reaction Co(EtCp)2* → Co(EtCp)* + (EtCp)* on Co(0001)
functional: harmonic transition-state theory on RPBE//rev-vdW-DF2
remark: the path may rise further; only an estimate, as no saddle converged; the reactant is unbound in this method, so this means little
log10 k_fwd (s⁻¹) at 200 °C: -7.1
log10 k_fwd (s⁻¹) at 300 °C: -3.6
log10 k_fwd (s⁻¹) at 400 °C: -1.2

reaction MoCp(CO)2(NO)* + O* → MoCp(CO)(NO)* + CO2* on Mo(110) precovered with 11.4 O per nm², supercell area of 1.75 nm²
functional: harmonic transition-state theory on optB88-vdW//rev-vdW-DF2
remark: the same calculation in rev-vdW-DF2 missed its lab check on clean surfaces' barriers; the layer rearranges into a higher form than its reference, and a lower one may exist; the layer rearranges into a lower form than its reference; the layer has a lower arrangement that the search missed; may be too fast, as any rise to the separated fragments isn't counted
200 °C forward rate constant per site at unit coverages, log10(k/s⁻¹): -8.5
300 °C forward rate constant per site at unit coverages, log10(k/s⁻¹): -4.6
400 °C forward rate constant per site at unit coverages, log10(k/s⁻¹): -1.9

dissociation of Ru(cyclo[CCHCHCHCH])* into Ru* and cyclo[CCHCHCHCH]* on the Al/Ru-terminated RuAl(110) surface
functional: harmonic transition-state theory on rev-vdW-DF2
remark: this method missed its lab check on barriers; an adsorbate's ring lies on the surface, and has nearly left its metal; no saddle, and the path may rise further
log10 k_fwd (s⁻¹) at 200 °C: -3.9
log10 k_fwd (s⁻¹) at 300 °C: -0.8
log10 k_fwd (s⁻¹) at 400 °C: 1.3

reaction Ru(C6H6)(chd)* + O* → Ru(cyclo[CH2CHCHCHCHCH])(C6H6)* + OH* on Ru(10-11), chd: 1,3-cyclohexadiene
functional: harmonic transition-state theory on optB88-vdW//rev-vdW-DF2
remark: the same calculation in rev-vdW-DF2 missed its lab check on barriers
200 °C forward rate constant per site at unit coverages, log10(k/s⁻¹): -7.6
300 °C forward rate constant per site at unit coverages, log10(k/s⁻¹): -3.8
400 °C forward rate constant per site at unit coverages, log10(k/s⁻¹): -1.2

CH3N(CH3)CH2CH2* → CH3N(CH3)CHCH2* + H* on the Al-terminated Ni2Al3(10-11) surface
functional: harmonic transition-state theory on RPBE//rev-vdW-DF2
remark: the barrier may be too low, as DFT didn't follow the whole path
log10 k_fwd (s⁻¹) at 200 °C: 4.4
log10 k_fwd (s⁻¹) at 300 °C: 6.2
log10 k_fwd (s⁻¹) at 400 °C: 7.5
300 °C reverse rate constant per site at unit coverages, log10(k/s⁻¹): 5.1

reaction chd* → cyclo[CH2CHCHCHCHCH]* + H* on Ir(111) precovered with 1.9 hfac per nm², 1.61 nm² cell, chd: 1,3-cyclohexadiene, hfac: hexafluoroacetylacetonate
functional: harmonic transition-state theory on optB88-vdW//rev-vdW-DF2
remark: the same calculation in rev-vdW-DF2 missed its lab check on clean surfaces' barriers; may be too fast, as any rise to the separated fragments isn't counted
log10 k_fwd (s⁻¹) at 200 °C: 8.0
log10 k_fwd (s⁻¹) at 300 °C: 8.9
log10 k_fwd (s⁻¹) at 400 °C: 9.5

the reaction Hf(CH3O)(MeCp)2(NH2)* → Hf(CH3O)(MeCp)2(NH)* + H* on Hf/N-terminated HfN(100)
functional: harmonic transition-state theory on r2SCAN+rVV10//rev-vdW-DF2
remark: the same calculation in rev-vdW-DF2 missed its lab check on barriers
log10 k_fwd (s⁻¹) at 200 °C: 0.3
log10 k_fwd (s⁻¹) at 300 °C: 2.5
log10 k_fwd (s⁻¹) at 400 °C: 4.0
300 °C reverse rate constant per site at unit coverages, log10(k/s⁻¹): -1.3

reaction Al(N(CH3)2)2(acac)* → Al(N(CH3)2)(acac)* + N(CH3)2* on Al/Cu-terminated θ-CuAl2(101), acac: acetylacetonate
functional: harmonic transition-state theory on rev-vdW-DF2
remark: this method missed its lab check on barriers
log10 k_fwd (s⁻¹) at 200 °C: 11.3
log10 k_fwd (s⁻¹) at 300 °C: 11.6
log10 k_fwd (s⁻¹) at 400 °C: 11.8
300 °C reverse rate constant per site at unit coverages, log10(k/s⁻¹): 8.9
common logarithm of the reaction probability per molecule striking the surface from the gas at 300 °C: 0.0

reaction Ni(acac)2* → Ni(CH3C(O)CC(CH3)O)(acac)* + H* on Al/Ni-terminated NiAl(110) precovered with 11.0 H per nm², 1.64 nm² cell, acac: acetylacetonate
functional: harmonic transition-state theory on RPBE//rev-vdW-DF2
remark: may be too fast, as any rise to the separated fragments isn't counted; the reactant is unbound in this method, so this means little
log10 k_fwd (s⁻¹) at 200 °C: -17.3
log10 k_fwd (s⁻¹) at 300 °C: -12.2
log10 k_fwd (s⁻¹) at 400 °C: -8.6

the reaction AlH(CH3)2* → AlH(CH3)* + CH3* on Al-terminated γ-TiAl(110) precovered with 7.3 I per nm², 1.37 nm² cell
functional: harmonic transition-state theory on RPBE//rev-vdW-DF2
remark: the surface itself rearranges; the layer rearranges into a lower form than its reference; an adsorbed state may be short-lived; the layer has a lower arrangement that the search missed; the barrier may be too high, as the path starts above the reactants' lowest state; counts from the reactant's rearranged layer; the top may be too high, as its layer is in a higher form than the reactant's; the search may have missed a lower arrangement of the layer; may include a further rebuilding of the surface; no saddle was found on the path
log10 k_fwd (s⁻¹) at 200 °C: -3.5
log10 k_fwd (s⁻¹) at 300 °C: -0.6
log10 k_fwd (s⁻¹) at 400 °C: 1.5

reaction Al(N(CH3)2)3* → Al(N(CH3)2)2* + N(CH3)2* on Al/Sc-terminated Al3Sc(111) precovered with 2.0 Me-amd per nm², 2.03 nm² cell, Me-amd: N,N'-dimethylacetamidinate
functional: harmonic transition-state theory on rev-vdW-DF2
remark: this method missed its lab check on clean surfaces' barriers; may be too fast, as any rise to the separated fragments isn't counted
log10 k_fwd (s⁻¹) at 200 °C: 6.0
log10 k_fwd (s⁻¹) at 300 °C: 7.3
log10 k_fwd (s⁻¹) at 400 °C: 8.1
common logarithm of the reaction probability per surface collision from the gas phase at 300 °C, layer blocking not included: -0.1

bond-breaking step that turns adsorbed CH3CNHCH into adsorbed CH3CNCH plus hydrogen adatom on Co/Si-terminated CoSi2(110)
functional: harmonic transition-state theory on RPBE//rev-vdW-DF2
log10 k_fwd (s⁻¹) at 200 °C: 1.6
log10 k_fwd (s⁻¹) at 300 °C: 3.7
log10 k_fwd (s⁻¹) at 400 °C: 5.2
300 °C reverse rate constant per site at unit coverages, log10(k/s⁻¹): 2.6

reaction Ti(N(CH3)2)2Cl* → Ti(N(CH3)2)Cl* + N(CH3)2* on Si/Ti-terminated Ti5Si3(0001)
functional: harmonic transition-state theory on RPBE//rev-vdW-DF2
remark: the program warned about an electronic state
log10 k_fwd (s⁻¹) at 200 °C: 8.2
log10 k_fwd (s⁻¹) at 300 °C: 9.1
log10 k_fwd (s⁻¹) at 400 °C: 9.7
300 °C reverse rate constant per site at unit coverages, log10(k/s⁻¹): 10.4

SiH3Cl(ads) → SiH2Cl(ads) + H(ads) on TiSi2(111) (C54 phase, Si termination, I precoverage 5.9 nm⁻²), supercell area of 1.36 nm²
functional: harmonic transition-state theory on rev-vdW-DF2
remark: this method missed its lab check on clean surfaces' barriers; the layer has a lower arrangement that the search missed; the saddle has no imaginary mode on a rigid slab; the surface itself rearranges; the layer rearranges into a higher form than its reference, and a lower one may exist
log10 k_fwd (s⁻¹) at 200 °C: 5.5
log10 k_fwd (s⁻¹) at 300 °C: 6.4
log10 k_fwd (s⁻¹) at 400 °C: 7.0

N2H4* → NH2NH* + H* on Rh(211) at an hfac precoverage of 1.7 nm⁻², 1.78 nm² cell, hfac: hexafluoroacetylacetonate
functional: harmonic transition-state theory on r2SCAN+rVV10//rev-vdW-DF2
remark: the same calculation in rev-vdW-DF2 missed its lab check on clean surfaces' barriers; the layer rearranges into a higher form than its reference, and a lower one may exist; the layer has a lower arrangement that the search missed; the barrier may be too high, as the path starts above the reactants' lowest state; the search may have missed a lower arrangement of the layer; the slab's lower magnetic state isn't used
log10 k_fwd (s⁻¹) at 200 °C: 0.7
log10 k_fwd (s⁻¹) at 300 °C: 3.0
log10 k_fwd (s⁻¹) at 400 °C: 4.6
300 °C reverse rate constant per site at unit coverages, log10(k/s⁻¹): 2.1

reaction Zr(CH3CH(CH2)CH3)F3* → Zr(CH3C(CH2)CH3)F3* + H* on Al-terminated D023-ZrAl3(110)
functional: harmonic transition-state theory on r2SCAN+rVV10//rev-vdW-DF2
remark: the same calculation in rev-vdW-DF2 missed its lab check on barriers; the barrier may be too low, as DFT didn't follow the whole path
log10 k_fwd (s⁻¹) at 200 °C: 10.2
log10 k_fwd (s⁻¹) at 300 °C: 10.7
log10 k_fwd (s⁻¹) at 400 °C: 11.2
300 °C reverse rate constant per site at unit coverages, log10(k/s⁻¹): 10.1

SiH2(CH3)2(a) → SiH(CH3)2(a) + H(a) on the Ni(111) facet
functional: harmonic transition-state theory on optB88-vdW//rev-vdW-DF2
remark: the same calculation in rev-vdW-DF2 missed its lab check on barriers; it probably has a faster way to split; no saddle was found on the path
log10 k_fwd (s⁻¹) at 200 °C: 13.0
log10 k_fwd (s⁻¹) at 300 °C: 13.1
log10 k_fwd (s⁻¹) at 400 °C: 13.1
300 °C reverse rate constant per site at unit coverages, log10(k/s⁻¹): 0.5
common logarithm of the reaction probability per molecule striking the surface from the gas at 300 °C: 0.0

bond scission in adsorbed CH3N(CH2)CHC(CH2)O yielding CH3N(CH)CHC(CH2)O* + H* on the Ni/Si termination of NiSi(010) (Miller indices for b < a < c)
functional: harmonic transition-state theory on r2SCAN+rVV10//rev-vdW-DF2
remark: the same calculation in rev-vdW-DF2 missed its lab check on barriers
log10 k_fwd (s⁻¹) at 200 °C: 0.7
log10 k_fwd (s⁻¹) at 300 °C: 2.9
log10 k_fwd (s⁻¹) at 400 °C: 4.5
300 °C reverse rate constant per site at unit coverages, log10(k/s⁻¹): 4.0

CHC* dissociating to C2* + H* on Al/Cu-terminated η2-CuAl(001) (b < c < a)
functional: harmonic transition-state theory on rev-vdW-DF2
remark: this method missed its lab check on barriers
log10 k_fwd (s⁻¹) at 200 °C: 4.1
log10 k_fwd (s⁻¹) at 300 °C: 5.5
log10 k_fwd (s⁻¹) at 400 °C: 6.5
300 °C reverse rate constant per site at unit coverages, log10(k/s⁻¹): 7.6

reaction H2* + Cl* → HCl* + H* on Si-terminated tetragonal WSi2(112) precovered with 8.0 Cl per nm², supercell area of 1.24 nm²
functional: harmonic transition-state theory on r2SCAN+rVV10//rev-vdW-DF2
remark: the same calculation in rev-vdW-DF2 missed its lab check on clean surfaces' barriers; the surface itself rearranges; the layer rearranges into a lower form than its reference; the layer has a lower arrangement that the search missed; the barrier may be too high, as the path starts above the reactants' lowest state; may include a further rebuilding of the surface; DFT didn't follow the whole path
200 °C forward rate constant per site at unit coverages, log10(k/s⁻¹): -4.8
300 °C forward rate constant per site at unit coverages, log10(k/s⁻¹): -2.4
400 °C forward rate constant per site at unit coverages, log10(k/s⁻¹): -0.8

CNH2(a) → CNH(a) + H(a) on the Pt(111) facet
functional: harmonic transition-state theory on RPBE//rev-vdW-DF2
log10 k_fwd (s⁻¹) at 200 °C: -3.3
log10 k_fwd (s⁻¹) at 300 °C: -0.6
log10 k_fwd (s⁻¹) at 400 °C: 1.3
300 °C reverse rate constant per site at unit coverages, log10(k/s⁻¹): 3.1

surface reaction NbCl5* → NbCl4* + Cl* on silicon-terminated NbSi2(10-12) precovered with 6.5 CH3/nm², supercell area of 1.53 nm²
functional: harmonic transition-state theory on RPBE//rev-vdW-DF2
remark: the surface itself rearranges; includes a transfer of charge that depends on the cell, and is probably overstated; the layer rearranges into a higher form than its reference, and a lower one may exist; may include a further rebuilding of the surface; getting through the layer probably has a higher barrier; may be too fast, as any rise to the separated fragments isn't counted
log10 k_fwd (s⁻¹) at 200 °C: -23.8
log10 k_fwd (s⁻¹) at 300 °C: -17.9
log10 k_fwd (s⁻¹) at 400 °C: -13.8

the reaction SiFCH3* → SiCH3* + F* on Si-terminated Mo5Si3(110)
functional: harmonic transition-state theory on RPBE//rev-vdW-DF2
log10 k_fwd (s⁻¹) at 200 °C: 3.9
log10 k_fwd (s⁻¹) at 300 °C: 5.4
log10 k_fwd (s⁻¹) at 400 °C: 6.5
300 °C reverse rate constant per site at unit coverages, log10(k/s⁻¹): 7.7

reaction NiCp(NO)* → Ni(Cp)* + NO* on Si-terminated NiSi2(111) precovered with 7.8 H per nm², supercell area of 1.15 nm²
functional: harmonic transition-state theory on optB88-vdW//rev-vdW-DF2
remark: the same calculation in rev-vdW-DF2 missed its lab check on clean surfaces' barriers; the layer rearranges into a higher form than its reference, and a lower one may exist; may be too fast, as any rise to the separated fragments isn't counted
log10 k_fwd (s⁻¹) at 200 °C: 6.4
log10 k_fwd (s⁻¹) at 300 °C: 7.5
log10 k_fwd (s⁻¹) at 400 °C: 8.3
common logarithm of the reaction probability per surface collision from the gas phase at 300 °C, layer blocking not included: -5.1

decomposition of surface-bound SiH4 to surface-bound SiH3 and H on Si-terminated PtSi(011) (b < a < c) bearing an Si precoverage of 15.8 per nm², supercell area of 1.58 nm²
functional: harmonic transition-state theory on rev-vdW-DF2
remark: this method missed its lab check on clean surfaces' barriers; the search may have missed a lower arrangement of the layer
log10 k_fwd (s⁻¹) at 200 °C: 5.9
log10 k_fwd (s⁻¹) at 300 °C: 6.8
log10 k_fwd (s⁻¹) at 400 °C: 7.5
common logarithm of the reaction probability per molecule striking the surface from the gas at 300 °C: -4.9

reaction SiH2I2* → SiHI2* + H* on Si-terminated IrSi(011) (axes b < a < c) precovered with 2.5 CH2CHCH2 per nm², supercell area of 1.57 nm²
functional: harmonic transition-state theory on r2SCAN+rVV10//rev-vdW-DF2
remark: the same calculation in rev-vdW-DF2 missed its lab check on clean surfaces' barriers; it may split as it lands
log10 k_fwd (s⁻¹) at 200 °C: 9.2
log10 k_fwd (s⁻¹) at 300 °C: 9.7
log10 k_fwd (s⁻¹) at 400 °C: 10.0

surface reaction SiH3CH3* → SiH2CH3* + H* on silicon-terminated TaSi2(10-12) precovered with 7.9 CH3O/nm², supercell area of 1.53 nm²
functional: harmonic transition-state theory on r2SCAN+rVV10//rev-vdW-DF2
remark: the same calculation in rev-vdW-DF2 missed its lab check on clean surfaces' barriers; the surface itself rearranges; the layer rearranges into a lower form than its reference; an adsorbed state may be short-lived; it may split as it lands; the layer has a lower arrangement that the search missed; counts from the reactant's rearranged layer; the top may be too high, as its layer is in a higher form than the reactant's; the search may have missed a lower arrangement of the layer; may include a further rebuilding of the surface; the barrier may be far too high, as the top wasn't joined to the reactant; no saddle, as the path falls straight to the products
log10 k_fwd (s⁻¹) at 200 °C: 9.6
log10 k_fwd (s⁻¹) at 300 °C: 9.6
log10 k_fwd (s⁻¹) at 400 °C: 9.6